Calculated properties

Task: estimate the r2SCAN result for substitutional fluorine on the nitrogen site in MoMgN2 (P63/mmc, no. 194) (1 of 16 replaced).
Answer: a-axis length 2.912 Å, cell length c 10.67 Å, average nearest-neighbor distance at the 6-coordinate dopant site 2.288 Å and change in average atomic volume 1.558 %

Task: estimate the r2SCAN result for Fe substituting for Ni in Ru4NiAl5 (P4/mmm) (1 in 4).
Answer: a-axis length 2.992 Å, cell length c 14.58 Å, average nearest-neighbor distance at the 14-coordinate dopant site 2.728 Å and change in average atomic volume 0.429 %